Relaxed structures from a DFT study of Ti(N(CH3)2)4 adsorbed on Si-terminated C54-TiSi2(111) precovered with 7.7 CH3 per nm²

They can include metastable forms and reference structures, such as a clean host or a free molecule. Learned potentials proposed many of the starting structures, and made any amorphous part.

A slab (C22H66N4Si64Ti33), relaxed in rev-vdW-DF2 with the first 40 atoms held:
189
Lattice="13.9682 0 0 -5.9337 13.0041 0 0 0 30" pbc="T T F"
Si 10.981 0.555 6
Si 1.509 2.181 6
Si 6.006 3.806 6
Si 10.502 5.432 6
Si 1.03 7.057 6
Si 5.526 8.683 6
Si -3.946 10.308 6
Si 0.551 11.934 6
Si 8.08 1.548 6.934
Si -1.392 3.174 6.934
Si 3.104 4.799 6.934
Si 7.601 6.425 6.934
Si -1.871 8.05 6.934
Si 2.625 9.676 6.934
Si 7.122 11.301 6.934
Si -2.35 12.927 6.934
Ti 13.449 0.798 7.256
Ti 3.977 2.423 7.256
Ti 8.473 4.049 7.256
Ti -0.999 5.674 7.256
Ti 3.498 7.3 7.256
Ti 7.994 8.925 7.256
Ti -1.478 10.551 7.256
Ti 3.019 12.176 7.256
Ti 6.051 0.165 8.19
Ti 10.548 1.791 8.19
Ti 1.076 3.416 8.19
Ti 5.572 5.042 8.19
Ti 10.068 6.667 8.19
Ti 0.597 8.293 8.19
Ti 5.093 9.918 8.19
Ti -4.379 11.544 8.19
Si 1.948 1.04 8.512
Si 6.445 2.666 8.512
Si 10.941 4.291 8.512
Si 1.469 5.917 8.512
Si 5.965 7.542 8.512
Si -3.506 9.168 8.512
Si 0.99 10.793 8.512
Si 5.486 12.419 8.512
Si 8.499 0.463 9.436
Si 3.031 8.58 9.448
Si 12.988 2.08 9.451
Si 3.521 3.72 9.485
Si 8.007 5.329 9.491
Si -1.437 6.967 9.457
Si 7.521 10.214 9.473
Si -1.948 11.84 9.486
Si 8.842 2.9 9.717
Si -0.626 4.544 9.683
Si -1.13 9.423 9.739
Si 3.39 11.051 9.687
Si 4.343 1.29 9.774
Si 3.866 6.154 9.765
Si 8.338 7.789 9.752
Si 7.883 12.668 9.772
Si -4.073 10.381 10.434
Si 5.955 3.854 10.477
Si 10.423 5.54 10.519
Si 0.47 12.03 10.521
Si 1.456 2.285 10.567
Si 5.454 8.789 10.568
Si 10.941 0.665 10.658
Si 0.996 7.159 10.658
Ti 6.827 1.479 11.123
Ti 11.285 3.2 11.074
Ti -3.138 7.998 11.109
Ti 1.345 9.695 11.094
Ti 6.252 6.373 11.232
Ti 5.915 11.256 11.224
Ti 1.923 4.749 11.251
Ti -3.674 12.867 11.253
Ti -1.089 5.772 11.822
Ti 2.934 12.28 11.828
Ti 13.313 0.911 11.899
Ti 8.51 4.119 11.885
Ti 3.379 7.411 11.879
Ti 7.88 9.019 11.916
Ti -1.446 10.623 11.933
Ti 3.909 2.523 11.951
Si -0.204 3.4 12.101
Si 3.827 9.905 12.113
Si 9.286 1.703 12.199
Si 8.704 6.654 12.431
Si -0.773 8.213 12.408
Si 4.707 0.158 12.463
Si -3.891 10.385 12.688
Si 6.074 3.888 12.777
Si 8.006 11.562 12.927
Si 4.02 5.081 12.976
Si 10.662 5.184 13.022
Si 0.72 11.729 13.019
Si 1.544 1.991 13.081
Si 5.566 8.464 13.094
Si 0.975 6.311 13.357
Si 4.995 12.843 13.37
H 12.978 1.532 13.887
H 3.09 7.834 13.926
H 1.605 8.812 13.861
H 8.373 3.819 14.034
H 4.22 2.196 14.122
H 11.386 2.267 14.109
C 8.654 7.595 14.145
C 1.979 7.805 14.084
H 8.253 8.638 14.132
C -1.113 9.079 14.132
H -1.454 10.146 14.13
C 4.606 1.143 14.154
C 11.916 1.309 14.165
C 7.277 3.834 14.28
H 5.605 1.206 14.605
H 9.669 7.675 14.558
H -1.939 8.516 14.591
H 3.927 0.604 14.831
H 7.113 2.906 14.849
H -0.148 4.581 14.839
H 8.007 7.043 14.844
H -0.233 9.057 14.789
H 3.879 11.072 14.815
H 7.118 4.71 14.924
C 4.042 5.16 14.919
C 0.919 11.712 14.947
C 8.087 11.658 14.862
C 1.536 1.931 15.011
C 10.82 5.153 14.953
C 0.543 5.419 15.005
C 5.562 8.427 15.026
C 4.589 11.892 14.988
H 12.006 1.017 15.226
H 11.387 4.256 15.25
H 1.919 7.654 15.176
H -4.832 11.759 15.178
H 3.631 4.233 15.347
H 5.072 5.263 15.291
H -2.598 6.033 15.32
H 3.469 6.004 15.324
H 7.698 10.738 15.327
H 1.51 10.834 15.255
H 7.531 12.509 15.275
H 1.462 12.611 15.277
H 1.726 0.902 15.352
H 0.549 2.238 15.392
H 9.835 5.123 15.445
H 5.767 7.405 15.377
H 4.58 8.732 15.42
H 6.326 9.096 15.447
H 5.496 11.473 15.448
H 2.296 2.589 15.454
H 1.435 5.034 15.52
H -0.056 11.676 15.455
H 0.052 6.149 15.671
H 4.139 12.602 15.704
H -3.731 9.689 15.772
H -2.72 11.863 16.189
C -3.637 9.465 16.857
H -2.671 8.931 16.993
H 9.518 8.771 17.122
C -2.664 11.613 17.272
H -1.647 11.2 17.446
H -5.796 12.943 17.413
H 5.488 10.328 17.594
N -3.695 10.672 17.652
H 6.826 8.189 17.842
H -2.753 12.548 17.846
H 1.006 1.368 18.025
C 0.277 0.579 18.302
H 6.073 11.787 18.439
H 13.277 1.08 18.51
C 5.982 10.694 18.517
N 7.278 10.079 18.713
C 7.189 8.633 18.792
H 8.172 8.19 19.018
Ti -4.991 10.934 19.059
H 5.293 10.472 19.359
N -5.197 12.797 19.431
H 6.488 8.311 19.591
H -2.251 9.885 19.949
H 1.75 1.364 20.43
C 0.983 0.584 20.616
N -4.228 10.121 20.62
C -2.868 9.672 20.832
H 0.066 1.107 20.954
H -2.826 8.58 21.03
H -4.596 12.948 21.434
H 7.85 10.172 21.554
H -2.407 10.174 21.707
C 8.881 9.843 21.756
H 8.853 8.759 21.993
H 9.231 10.367 22.669

A slab (C22H66N4Si64Ti33), relaxed in rev-vdW-DF2 with the first 40 atoms held:
189
Lattice="13.9682 0 0 -5.9337 13.0041 0 0 0 30" pbc="T T F"
Si 10.981 0.555 6
Si 1.509 2.181 6
Si 6.006 3.806 6
Si 10.502 5.432 6
Si 1.03 7.057 6
Si 5.526 8.683 6
Si -3.946 10.308 6
Si 0.551 11.934 6
Si 8.08 1.548 6.934
Si -1.392 3.174 6.934
Si 3.104 4.799 6.934
Si 7.601 6.425 6.934
Si -1.871 8.05 6.934
Si 2.625 9.676 6.934
Si 7.122 11.301 6.934
Si -2.35 12.927 6.934
Ti 13.449 0.798 7.256
Ti 3.977 2.423 7.256
Ti 8.473 4.049 7.256
Ti -0.999 5.674 7.256
Ti 3.498 7.3 7.256
Ti 7.994 8.925 7.256
Ti -1.478 10.551 7.256
Ti 3.019 12.176 7.256
Ti 6.051 0.165 8.19
Ti 10.548 1.791 8.19
Ti 1.076 3.416 8.19
Ti 5.572 5.042 8.19
Ti 10.068 6.667 8.19
Ti 0.597 8.293 8.19
Ti 5.093 9.918 8.19
Ti -4.379 11.544 8.19
Si 1.948 1.04 8.512
Si 6.445 2.666 8.512
Si 10.941 4.291 8.512
Si 1.469 5.917 8.512
Si 5.965 7.542 8.512
Si -3.506 9.168 8.512
Si 0.99 10.793 8.512
Si 5.486 12.419 8.512
Si 8.021 5.339 9.437
Si -1.933 11.841 9.437
Si 8.49 0.453 9.454
Si 12.99 2.097 9.484
Si 3.51 3.703 9.492
Si -1.461 6.955 9.456
Si 3.04 8.6 9.484
Si 7.527 10.203 9.492
Si 4.346 1.273 9.717
Si 8.848 2.927 9.695
Si 8.366 7.775 9.719
Si -1.103 9.428 9.695
Si -0.624 4.529 9.777
Si 3.854 6.162 9.767
Si 3.392 11.032 9.775
Si 7.869 12.663 9.766
Si 1.452 2.237 10.473
Si 5.925 3.91 10.527
Si 5.469 8.735 10.473
Si -4.027 10.411 10.527
Si 10.923 0.663 10.57
Si 0.973 7.166 10.566
Si 10.462 5.532 10.671
Si 0.509 12.032 10.668
Ti 6.787 1.57 11.076
Ti 6.345 6.362 11.114
Ti -3.164 8.074 11.081
Ti -3.612 12.866 11.113
Ti 1.764 4.744 11.238
Ti 5.777 11.245 11.235
Ti 11.393 3.123 11.254
Ti 1.443 9.624 11.259
Ti 8.361 4.144 11.847
Ti -1.593 10.647 11.843
Ti 13.373 0.89 11.941
Ti 4.005 2.487 11.886
Ti -1.121 5.78 11.903
Ti 3.434 7.403 11.937
Ti 8.024 8.987 11.889
Ti 2.887 12.285 11.898
Si 9.271 1.77 12.107
Si -0.684 8.274 12.11
Si 4.779 0.069 12.198
Si 8.804 6.57 12.214
Si 4.227 5.023 12.44
Si 8.241 11.522 12.44
Si 1.576 2.235 12.775
Si 5.587 8.781 12.769
Si -0.477 3.435 12.973
Si 6.148 3.506 13.034
Si 3.527 9.95 12.987
Si -3.803 10.022 13.043
Si 11.014 0.344 13.088
Si 1.079 6.858 13.069
Si 10.439 4.731 13.38
Si 0.48 11.217 13.38
H -1.436 6.334 13.927
H 2.536 12.89 13.896
H 3.865 2.196 14.045
H 7.872 8.662 14.044
H 13.699 0.52 14.122
H 6.882 0.639 14.106
C 4.164 5.978 14.15
H 3.788 7.033 14.123
H -3.002 7.147 14.111
C -2.512 6.169 14.191
C 8.153 12.472 14.15
C 1.471 12.682 14.174
C 2.767 2.199 14.288
C 6.775 8.73 14.278
H 5.172 6.031 14.583
H -4.812 12.535 14.595
H 9.194 3.021 14.787
H 3.491 5.447 14.841
H -0.69 9.47 14.814
H 7.478 11.935 14.833
H 2.611 1.271 14.858
H 2.595 3.076 14.93
C -0.454 3.495 14.914
H 6.568 7.823 14.864
H 6.641 9.626 14.901
C 3.554 10.02 14.929
C 11.007 0.292 15.021
C 6.306 3.47 14.963
C 9.999 3.748 14.968
C 1.09 6.819 14.998
C -3.647 10 14.973
C 0.029 10.28 14.998
H 1.554 12.4 15.238
H -0.754 2.523 15.339
H 6.833 2.553 15.271
H 10.873 3.195 15.344
H 0.559 3.713 15.283
H -1.119 4.262 15.328
H 6.898 4.33 15.311
H 1.248 5.786 15.343
H -2.457 5.885 15.258
H -3.048 9.127 15.276
H 4.585 10.101 15.302
H -3.126 10.901 15.33
H 2.997 10.873 15.335
H 10.029 0.628 15.401
H 0.117 7.16 15.381
H 1.874 7.454 15.434
H 3.125 9.099 15.353
H 5.234 12.264 15.365
H 11.785 0.931 15.461
H 5.323 3.492 15.458
H 0.919 9.848 15.48
H 9.338 9.938 15.466
H -0.427 11.001 15.698
H 9.678 4.451 15.755
H 8.227 6.338 15.839
H 9.626 7.269 16.433
C 8.643 6.869 16.724
H 7.971 7.729 16.93
H -1.537 7.783 17.006
H -0.293 5.543 17.179
H 7.015 4.834 17.526
H 9.262 3.092 17.684
N 8.762 6 17.87
C -1.854 7.549 18.043
H 10.553 1.958 18.154
C -0.793 5.381 18.152
N -2.033 6.122 18.246
H -2.796 8.094 18.23
H -0.983 4.305 18.266
C 7.487 5.46 18.308
C 9.791 2.663 18.546
H 6.767 6.263 18.571
H -1.085 7.969 18.724
H -0.072 5.696 18.937
Ti 10.256 5.593 19.006
H 9.067 2.062 19.135
H 7.618 4.823 19.201
N 10.4 3.704 19.352
H 11.865 2.457 20.244
C 11.06 3.168 20.525
H 8.041 6.889 20.64
N 10.124 6.557 20.678
H -1.764 6.45 21.013
H 11.514 3.97 21.124
H 10.353 2.616 21.178
C 8.916 7.092 21.272
H 8.983 8.191 21.411
C -2.678 6.828 21.495
H -2.544 7.916 21.666
H 8.722 6.652 22.272
H -2.757 6.352 22.494

A slab (C22H66N4Si64Ti33), relaxed in rev-vdW-DF2 with the first 40 atoms held:
189
Lattice="13.9682 0 0 -5.9337 13.0041 0 0 0 30" pbc="T T F"
Si 10.981 0.555 6
Si 1.509 2.181 6
Si 6.006 3.806 6
Si 10.502 5.432 6
Si 1.03 7.057 6
Si 5.526 8.683 6
Si -3.946 10.308 6
Si 0.551 11.934 6
Si 8.08 1.548 6.934
Si -1.392 3.174 6.934
Si 3.104 4.799 6.934
Si 7.601 6.425 6.934
Si -1.871 8.05 6.934
Si 2.625 9.676 6.934
Si 7.122 11.301 6.934
Si -2.35 12.927 6.934
Ti 13.449 0.798 7.256
Ti 3.977 2.423 7.256
Ti 8.473 4.049 7.256
Ti -0.999 5.674 7.256
Ti 3.498 7.3 7.256
Ti 7.994 8.925 7.256
Ti -1.478 10.551 7.256
Ti 3.019 12.176 7.256
Ti 6.051 0.165 8.19
Ti 10.548 1.791 8.19
Ti 1.076 3.416 8.19
Ti 5.572 5.042 8.19
Ti 10.068 6.667 8.19
Ti 0.597 8.293 8.19
Ti 5.093 9.918 8.19
Ti -4.379 11.544 8.19
Si 1.948 1.04 8.512
Si 6.445 2.666 8.512
Si 10.941 4.291 8.512
Si 1.469 5.917 8.512
Si 5.965 7.542 8.512
Si -3.506 9.168 8.512
Si 0.99 10.793 8.512
Si 5.486 12.419 8.512
Si 8.486 0.452 9.449
Si 8.02 5.339 9.436
Si -1.46 6.957 9.45
Si 12.976 2.086 9.474
Si 3.507 3.713 9.485
Si 3.041 8.597 9.485
Si 7.528 10.205 9.491
Si -1.917 11.844 9.456
Si 4.325 1.296 9.738
Si 8.845 2.923 9.688
Si 8.362 7.776 9.718
Si -1.106 9.421 9.682
Si -0.631 4.541 9.771
Si 3.864 6.167 9.773
Si 3.386 11.03 9.766
Si 7.858 12.666 9.753
Si 1.382 2.253 10.432
Si 5.926 3.902 10.52
Si 5.476 8.731 10.478
Si -4.025 10.416 10.519
Si 10.908 0.661 10.57
Si 0.975 7.161 10.566
Si 10.461 5.541 10.658
Si 0.517 12.036 10.658
Ti 6.8 1.567 11.096
Ti 6.347 6.355 11.123
Ti -3.164 8.076 11.073
Ti -3.617 12.874 11.108
Ti 11.372 3.129 11.226
Ti 5.772 11.249 11.232
Ti 1.78 4.739 11.251
Ti 1.442 9.625 11.251
Ti 8.39 4.152 11.829
Ti -1.57 10.649 11.821
Ti 13.335 0.893 11.917
Ti 4.011 2.495 11.932
Ti -1.136 5.789 11.898
Ti 8.029 8.995 11.885
Ti 2.902 12.288 11.88
Ti 3.427 7.398 11.95
Si 9.283 1.778 12.116
Si -0.687 8.278 12.098
Si 8.806 6.579 12.199
Si 4.68 0.085 12.408
Si 8.224 11.53 12.428
Si 4.228 5.034 12.457
Si 1.568 2.252 12.685
Si 5.592 8.759 12.778
Si -0.494 3.442 12.921
Si 6.175 3.607 13.021
Si 3.539 9.955 12.976
Si -3.787 10.06 13.022
Si 11.022 0.342 13.1
Si 1.06 6.873 13.081
Si 10.45 4.71 13.375
Si 0.494 11.19 13.355
H 7.063 0.686 13.861
H -1.466 6.402 13.885
H 2.612 12.708 13.927
H 7.891 8.693 14.036
H 13.705 0.516 14.122
C 4.344 0.951 14.133
H 4.008 2.02 14.13
C 4.106 6.013 14.15
H -3.056 7.144 14.1
H 3.724 7.067 14.12
C 8.173 12.476 14.137
C 1.501 12.682 14.084
C -2.53 6.184 14.16
C 6.794 8.705 14.281
H 3.517 0.392 14.598
H 5.097 6.07 14.62
H -4.782 12.557 14.551
H 5.226 0.927 14.786
H 9.357 2.933 14.831
H 3.413 5.47 14.809
H 6.632 7.775 14.848
H -0.649 9.475 14.839
H 7.524 11.926 14.837
C -0.406 3.536 14.855
H 6.633 9.58 14.928
C 3.556 10.03 14.919
C 11.013 0.298 15.033
C 6.368 3.596 14.95
C 10.053 3.765 15.001
C 1.036 6.822 15.011
C -3.631 10.03 14.953
C 0.054 10.303 15.003
H 0.646 3.573 15.179
H -2.442 5.897 15.222
H 1.44 12.531 15.176
H -0.852 2.633 15.301
H 6.946 2.713 15.266
H -0.915 4.412 15.277
H 6.921 4.491 15.276
H -3.074 9.128 15.252
H 3.142 9.101 15.343
H 4.584 10.131 15.295
H -3.074 10.905 15.32
H 2.981 10.873 15.325
H 10.03 0.602 15.424
H 1.177 5.788 15.36
H 0.061 7.174 15.381
H 9.351 10.009 15.443
H 5.283 12.278 15.382
H 11.774 0.966 15.461
H 10.963 3.366 15.473
H 5.39 3.577 15.457
H 1.821 7.449 15.457
H 0.943 9.904 15.514
H 9.586 4.476 15.705
H -0.425 11.039 15.674
H 1.787 1.395 15.924
H 4.058 1.943 16.887
C 1.482 1.175 16.97
H 0.397 1.343 17.035
H 2.83 4.669 16.976
H 1.671 0.094 17.141
H -1.237 5.385 17.309
H 3.019 6.343 17.565
H 12.152 2.928 17.715
H 4.365 5.178 17.737
C 3.26 5.283 17.786
C 3.626 1.748 17.89
N 2.196 1.997 17.918
H 3.86 0.693 18.145
H 0.172 6.056 18.181
C -0.677 5.364 18.267
H 4.152 2.394 18.611
N -0.213 4.032 18.582
C -1.292 3.066 18.684
H -0.908 2.079 18.997
H -1.364 5.752 19.048
Ti 1.52 3.381 19.084
N 2.733 4.868 19.072
H 11.916 3.376 19.43
H 3.077 6.703 20.079
H 4.4 5.517 20.215
C 3.295 5.619 20.173
H 2.916 1.271 20.696
N 1.427 2.749 20.9
H 2.882 5.267 21.128
C 2.222 1.67 21.45
H -0.113 4.089 21.423
H 1.585 0.831 21.8
C 0.493 3.288 21.87
H 2.819 2.009 22.321
H -0.196 2.507 22.252
H 1.021 3.71 22.749

A slab (C22H66N4Si64Ti33), relaxed in rev-vdW-DF2 with the first 40 atoms held:
189
Lattice="13.9682 0 0 -5.9337 13.0041 0 0 0 30" pbc="T T F"
Si 10.981 0.555 6
Si 1.509 2.181 6
Si 6.006 3.806 6
Si 10.502 5.432 6
Si 1.03 7.057 6
Si 5.526 8.683 6
Si -3.946 10.308 6
Si 0.551 11.934 6
Si 8.08 1.548 6.934
Si -1.392 3.174 6.934
Si 3.104 4.799 6.934
Si 7.601 6.425 6.934
Si -1.871 8.05 6.934
Si 2.625 9.676 6.934
Si 7.122 11.301 6.934
Si -2.35 12.927 6.934
Ti 13.449 0.798 7.256
Ti 3.977 2.423 7.256
Ti 8.473 4.049 7.256
Ti -0.999 5.674 7.256
Ti 3.498 7.3 7.256
Ti 7.994 8.925 7.256
Ti -1.478 10.551 7.256
Ti 3.019 12.176 7.256
Ti 6.051 0.165 8.19
Ti 10.548 1.791 8.19
Ti 1.076 3.416 8.19
Ti 5.572 5.042 8.19
Ti 10.068 6.667 8.19
Ti 0.597 8.293 8.19
Ti 5.093 9.918 8.19
Ti -4.379 11.544 8.19
Si 1.948 1.04 8.512
Si 6.445 2.666 8.512
Si 10.941 4.291 8.512
Si 1.469 5.917 8.512
Si 5.965 7.542 8.512
Si -3.506 9.168 8.512
Si 0.99 10.793 8.512
Si 5.486 12.419 8.512
Si 8.018 5.338 9.437
Si -1.931 11.841 9.437
Si 8.49 0.452 9.456
Si 12.99 2.098 9.484
Si 3.51 3.701 9.492
Si -1.461 6.954 9.453
Si 3.038 8.599 9.484
Si 7.527 10.205 9.492
Si 4.348 1.272 9.719
Si 8.848 2.925 9.695
Si 8.363 7.774 9.716
Si -1.103 9.428 9.695
Si -0.626 4.529 9.775
Si 3.852 6.161 9.767
Si 3.393 11.03 9.777
Si 7.871 12.664 9.766
Si 1.45 2.232 10.473
Si 5.924 3.908 10.526
Si 5.469 8.739 10.473
Si -4.027 10.412 10.526
Si 10.923 0.664 10.567
Si 0.971 7.165 10.57
Si 10.459 5.529 10.668
Si 0.51 12.033 10.672
Ti 6.787 1.571 11.082
Ti 6.338 6.363 11.113
Ti -3.165 8.071 11.074
Ti -3.607 12.864 11.112
Ti 1.759 4.742 11.235
Ti 5.78 11.246 11.237
Ti 11.394 3.121 11.259
Ti 1.441 9.624 11.255
Ti 8.358 4.144 11.843
Ti -1.591 10.645 11.846
Ti 13.385 0.9 11.937
Ti 4.006 2.484 11.888
Ti -1.131 5.782 11.898
Ti 3.42 7.392 11.942
Ti 8.019 8.988 11.884
Ti 2.895 12.281 11.903
Si 9.268 1.77 12.113
Si -0.682 8.271 12.107
Si 4.784 0.068 12.212
Si 8.795 6.57 12.198
Si 4.221 5.02 12.44
Si 8.242 11.524 12.438
Si 1.569 2.279 12.768
Si 5.591 8.738 12.775
Si -0.492 3.446 12.988
Si 6.146 3.522 13.04
Si 3.537 9.936 12.973
Si -3.807 10.004 13.029
Si 11.029 0.349 13.071
Si 1.062 6.843 13.088
Si 10.43 4.712 13.38
Si 0.481 11.227 13.382
H -1.484 6.388 13.895
H 2.568 12.839 13.931
H 3.856 2.16 14.041
H 7.88 8.694 14.043
H -0.226 0.53 14.121
H 6.932 0.64 14.116
H 3.749 7.022 14.122
H -3.072 7.138 14.108
C 8.184 12.478 14.148
C 4.136 5.971 14.15
C -2.549 6.178 14.174
C 1.492 12.668 14.195
C 2.759 2.224 14.275
C 6.783 8.703 14.287
H 5.139 6.033 14.594
H -4.775 12.531 14.579
H 9.258 2.966 14.812
H 3.461 5.433 14.834
H -0.76 9.514 14.791
H 7.513 11.949 14.841
H 2.556 1.313 14.857
H 2.624 3.116 14.903
C -0.468 3.512 14.93
H 6.623 7.777 14.86
H 6.615 9.582 14.926
C 3.556 9.995 14.914
C 11.046 0.301 14.999
C 6.301 3.499 14.97
C 9.977 3.775 14.997
C 1.055 6.786 15.021
C -3.652 9.969 14.955
C 0.044 10.241 14.972
H -2.463 5.895 15.237
H 6.894 2.622 15.273
H 0.563 3.582 15.306
H -1.018 4.369 15.338
H 6.827 4.397 15.329
H 3.236 9.029 15.337
H -3.108 9.063 15.265
H 0.921 9.687 15.338
H 4.572 10.194 15.288
H -3.078 10.84 15.303
H 2.904 10.774 15.326
H 5.265 12.271 15.339
H 1.547 12.384 15.261
H 10.076 0.646 15.387
H 11.835 0.93 15.436
H -0.907 2.594 15.351
H 1.212 5.751 15.36
H 0.079 7.124 15.403
H 10.867 3.341 15.479
H 5.317 3.443 15.463
H 1.836 7.418 15.465
H 9.332 9.973 15.45
H 9.522 4.496 15.698
H -0.277 10.942 15.762
H -1.692 12.802 15.881
H 5.518 0.857 16.531
C 4.567 0.364 16.783
H 8.377 1.223 16.793
H 3.809 1.158 16.954
H 3.649 11.965 17.186
H -2.805 11.171 17.463
H 0.315 9.878 17.836
C 8.124 1.127 17.869
N -1.222 12.515 17.94
H 7.211 1.721 18.046
C 3.21 11.965 18.201
C -2.459 11.833 18.281
N 1.993 12.748 18.263
H 8.948 1.603 18.441
H 3.011 10.922 18.487
H -3.278 12.555 18.484
H 1.267 8.841 18.93
C 0.365 9.483 18.864
H 3.986 12.368 18.886
H -0.519 8.827 19.012
Ti 0.311 12.331 19.099
H -2.326 11.214 19.182
N 0.403 10.564 19.833
H 3.925 0.792 20.398
N 6.005 0.526 20.581
H 4.81 2.244 20.944
H 8.07 0.506 21.008
C 4.766 1.138 21.015
C 0.44 10.097 21.2
H 7.265 2.071 21.324
C 7.14 0.969 21.369
H -0.447 9.477 21.445
H 1.334 9.469 21.391
H 0.464 10.949 21.893
H 4.541 0.891 22.073
H 7.02 0.701 22.439

A slab (C22H66N4Si64Ti33), relaxed in rev-vdW-DF2 with the first 40 atoms held:
189
Lattice="13.9682 0 0 -5.9337 13.0041 0 0 0 30" pbc="T T F"
Si 10.981 0.555 6
Si 1.509 2.181 6
Si 6.006 3.806 6
Si 10.502 5.432 6
Si 1.03 7.057 6
Si 5.526 8.683 6
Si -3.946 10.308 6
Si 0.551 11.934 6
Si 8.08 1.548 6.934
Si -1.392 3.174 6.934
Si 3.104 4.799 6.934
Si 7.601 6.425 6.934
Si -1.871 8.05 6.934
Si 2.625 9.676 6.934
Si 7.122 11.301 6.934
Si -2.35 12.927 6.934
Ti 13.449 0.798 7.256
Ti 3.977 2.423 7.256
Ti 8.473 4.049 7.256
Ti -0.999 5.674 7.256
Ti 3.498 7.3 7.256
Ti 7.994 8.925 7.256
Ti -1.478 10.551 7.256
Ti 3.019 12.176 7.256
Ti 6.051 0.165 8.19
Ti 10.548 1.791 8.19
Ti 1.076 3.416 8.19
Ti 5.572 5.042 8.19
Ti 10.068 6.667 8.19
Ti 0.597 8.293 8.19
Ti 5.093 9.918 8.19
Ti -4.379 11.544 8.19
Si 1.948 1.04 8.512
Si 6.445 2.666 8.512
Si 10.941 4.291 8.512
Si 1.469 5.917 8.512
Si 5.965 7.542 8.512
Si -3.506 9.168 8.512
Si 0.99 10.793 8.512
Si 5.486 12.419 8.512
Si 13 2.044 9.44
Si 3.528 3.688 9.448
Si 3.061 8.589 9.449
Si 7.542 10.176 9.448
Si -1.909 11.794 9.445
Si 8.505 0.422 9.459
Si 8.025 5.35 9.455
Si -1.472 6.979 9.46
Si 4.309 1.249 9.675
Si 8.802 2.911 9.698
Si -0.67 4.552 9.684
Si 3.844 6.2 9.726
Si -1.081 9.432 9.742
Si 3.394 11.027 9.724
Si 7.875 12.647 9.683
Si 8.402 7.778 9.781
Si 5.956 3.903 10.509
Si 10.396 5.512 10.503
Si 0.957 7.185 10.547
Si 10.894 0.666 10.633
Si 1.474 2.269 10.639
Si -3.982 10.368 10.589
Si 5.511 8.771 10.732
Si 0.513 12.016 10.683
Ti 6.758 1.535 11.032
Ti 11.284 3.162 11.007
Ti 1.817 4.787 11.017
Ti -3.629 12.863 11.027
Ti 6.371 6.338 11.145
Ti 5.859 11.307 11.065
Ti 1.379 9.632 11.18
Ti -3.175 7.966 11.275
Ti 13.271 0.819 11.869
Ti 3.867 2.424 11.854
Ti 8.377 4.126 11.875
Ti -1.028 5.704 11.897
Ti 7.982 9.02 11.898
Ti 2.911 12.28 11.874
Ti 3.47 7.354 11.991
Ti -1.53 10.575 11.975
Si 4.701 0.084 12.107
Si -0.239 3.324 12.117
Si 8.397 11.504 12.123
Si 9.211 1.782 12.198
Si -0.645 8.184 12.24
Si 4.268 4.947 12.26
Si 3.761 9.926 12.276
Si 8.39 6.579 12.873
Si 6.068 3.399 12.966
Si 10.547 5.45 12.96
Si 1.174 6.704 13.055
Si 1.522 1.199 13.208
Si -3.738 10.162 13.187
Si 5.085 12.68 13.295
H 6.9 0.77 13.446
H 6.776 10.251 13.427
H 11.502 2.235 13.523
Si 0.405 11.263 13.493
H 2.136 3.706 13.618
H 13.04 1.367 13.79
Si 4.967 8.531 13.817
H 2.499 12.849 13.79
C 11.911 1.285 13.881
C 2.466 2.715 13.948
H 3.592 2.69 13.883
C -0.511 4.047 13.888
C 1.369 12.864 13.911
C 9.028 2.637 13.955
H 8.654 3.696 13.977
H -0.801 5.122 13.959
H 7.502 8.65 13.955
C 4.103 5.607 14.075
C 6.645 9.358 14.068
H 3.529 6.552 14.155
H -1.305 3.496 14.395
H 10.371 7.749 14.354
H 8.303 2.065 14.543
H 9.973 2.672 14.501
H 0.401 3.971 14.482
H 5.082 5.768 14.537
H 0.272 8.582 14.646
H 3.53 4.881 14.669
C 7.876 6.492 14.761
H 6.803 6.727 14.808
H -1.998 8.245 14.848
H 1.959 9.096 14.817
H -5.535 12.569 14.752
C 1.229 0.277 14.87
C 6.042 3.258 14.909
C 10.818 5.264 14.904
H 7.251 0.041 14.991
H 4.922 0.343 15.014
H 11.819 1.273 14.98
H 2.32 2.654 15.039
C 1.204 6.288 14.977
C -3.07 8.34 15.124
N -3.499 9.748 15.093
H 6.732 9.734 15.095
H 4.533 10.954 15.091
C 5.033 11.928 15.072
H 6.378 2.256 15.205
H 10.99 4.218 15.183
H 1.58 5.274 15.155
H 7.998 5.473 15.15
H -2.264 5.834 15.218
H -3.816 12.719 15.194
H 5.023 3.4 15.296
C 0.953 9.18 15.265
N 0.504 10.575 15.284
H 6.696 3.994 15.395
H 0.196 6.35 15.413
H 8.401 7.178 15.444
H 9.956 5.62 15.476
H 1.865 6.962 15.531
H 6.025 11.842 15.546
H 0.954 1.002 15.657
C 4.511 8.298 15.681
H 4.439 12.632 15.684
Ti -1.621 10.525 15.752
H 3.697 1.243 15.928
H 3.532 7.849 15.881
H 8.554 9.255 15.887
C 4.48 0.469 16.014
H -4.967 10.98 16.005
H 5.27 7.647 16.146
H -3.249 7.902 16.113
C 9.382 9.955 16.069
H 2.34 11.36 16.064
H 4.56 9.269 16.2
H 0.967 8.774 16.286
C 1.282 11.244 16.355
N -2.01 12.227 16.509
H -1.203 7.482 16.645
H 0.867 12.226 16.614
H 5.251 0.866 16.706
H -4.212 9.772 17.092
H 1.246 10.62 17.261
H 2.253 0.123 17.439
N -1.305 9.483 17.384
C -1.162 8.044 17.582
C -2.833 12.463 17.687
H -0.192 7.807 18.063
H -3.237 11.527 18.09
H -1.955 7.651 18.252
H -2.248 12.959 18.487
H -0.911 11.213 18.561
C -0.996 10.127 18.659
H -0.034 9.751 19.061
H -1.767 9.901 19.424
